Within r2SCAN+D3(BJ), a sheet of ZrSnSe4 [P2_1/m] (2 monolayers) is found to have a cleavage energy of 0.34 J m⁻².
Within HSE06, Sn substituting for P (site 2 of 2) in In3PSb2 [P3m1] (1 in 6) is found to have a calculated largest gap near EF of 0.229 eV and a calculated HOMO-LUMO energy gap ΔEHL of 0.000 eV.
When TeO2 (amorphous) is measured, the optical gap is 3.37 eV. TeO2 [P212121] was studied in B3LYP, where its calculated largest gap near EF equals 4.657 eV and its calculated HOMO-LUMO energy gap ΔEHL equals 4.657 eV.
Within PBEsol+U, a (001)-oriented surface of VO (vanadium monoxide) [P4/nmm] (slab thickness = 17.9 Å) is found to have a density of states N(E) averaged over approximately EF ± 0.2 eV of 0.770 states/eV per atom.
CoCl3 (cobalt(III) chloride) [C2/m] was studied in r2SCAN+rVV10, where its cell volume per atom equals 20.0 Å^3/atom.
A (100) film of Co2Ge (dicobalt germanide) (with a thickness of about 7 Å) was studied in r²SCAN, where its density of states N(E) averaged over approximately EF ± 0.2 eV equals 0.617 states/eV per atom, its degree of spin polarisation around EF equals -36.95 % and its maximum spin magnetic moment on a single atom equals 2.072 μB.
A neutral Fe-on-I antisite in K2FeO6I [Fm-3m] (40-atom cell) was studied in r²SCAN (remark: not the ground state), where its mean radial shift ⟨Δr⟩ of the defect's first neighbours (negative if inward) equals -0.005 Å and its largest host-atom relaxation distance equals 0.037 Å.
Within MACE-MPA-0 (machine-learned potential), Mn6Cu5AuGa6 [P-62m] (large pair separation) is found to have an energy of the pair relative to the two isolated defects of 0.004 eV.
the ZrTiGeSi3(100) surface [C2] (slab thickness = 6.5 Å) was studied in PBEsol, where its γ_surf equals 1.82 J m⁻².
Within HSE06, SmTl [Pm-3m] is found to have a net spin moment of 2.91 Bohr magnetons per atom.
the Mg3RhAg2(101) surface [P4/mmm] (slab thickness = 9.1 Å) was studied in r²SCAN, where its average nearest-neighbor distance ⟨dNN⟩ equals 2.722 Å, its film thickness (nucleus to nucleus) equals 8.231 Å and its closest atom–atom distance equals 2.559 Å.
Within PET-OMAD-S (machine-learned potential), a neutral vacancy on the Ge sublattice (VGe) in Ba3Ge2Si2 [Immm] (pure-element reservoirs, 35-atom supercell) is found to have a ΔEf of 1.42 eV.
A (11-20) film of ScPdSi (thickness: approx. 11 Å, indexing: ordered cell) was studied in vdW-DF3-opt1, where its density of states N(E) averaged over approximately EF ± 0.2 eV equals 0.535 states/eV per atom.
Within r2SCAN+D3(BJ)-ATM, the (110) surface of Mg4ZnSn3 [P4/mmm] (11.3 Å film) is found to have a γ_surf of 0.70 J m⁻².
Au6GeBi2 [P-3] was studied in HSE12s, where its density of states N(E) averaged over approximately EF ± 0.4 eV equals 0.285 states/eV per atom.
the Sc5In4Ga(110) surface [P4/mmm] (slab thickness = 9.0 Å) was studied in HSEsol, where its calculated bandgap energy equals 0.00 eV.
Within HSE06, a neutral Te vacancy (next to 2 Nb and 3 Te) in a sheet of NbGeTe4 (36-atom cell, from the pure elements) (remark: doubtful: it includes the strain energy of another functional's geometry) is found to have a ΔEf of 0.11 eV.
Within PBEsol, a neutral In-on-Ti antisite (next to 4 Sn and 8 Ti) in Ti5In2Sn [I4/mmm] (40-atom cell) is found to have a density of states N(E) averaged over approximately EF ± 0.4 eV of 0.998 states/eV per atom.
Within PBEsol, the CsLiSeO4(110) surface [F-43m] (slab thickness = 11.5 Å) is found to have an E_vac − E_VBM of 6.31 eV.
The (001) surface of BaSi2 [P4332] (8.3 Å film) was studied in HSE06 (remark: doubtful: it includes the strain energy of another functional's geometry), where its γ_surf equals 0.80 J m⁻².
Within LDA, Ti2FeIn [P4/mmm] is found to have a density of states N(E) averaged over approximately EF ± 0.2 eV of 1.104 states/eV per atom and an avg. Fermi velocity vF of 1.809 10⁵ m/s.
A neutral vacancy on the Ca sublattice (VCa) (5-fold site) in Ca5P3H [P6_3/mcm] (supercell of 36 atoms) was studied in HSE06, where its calculated largest gap near EF equals 1.220 eV and its calculated HOMO-LUMO energy gap ΔEHL equals 0.000 eV.
Ti2PSb [P6_3/mmc] was studied in HISS+SOC, where its density of states N(E) averaged over approximately EF ± 0.4 eV equals 0.282 states/eV per atom.
the MnRh2Ga(110) surface [Fm-3m] (slab thickness = 8.4 Å) was studied in PBEsol, where its density of states N(E) averaged over approximately EF ± 0.2 eV equals 0.884 states/eV per atom, its degree of spin polarisation around EF equals 47.76 % and its maximum spin magnetic moment on a single atom equals 3.775 μB.